DFT results

In2GaNSb2 (I-4m2) / DFT (PBEsol) / theoretical band gap: 0.00 eV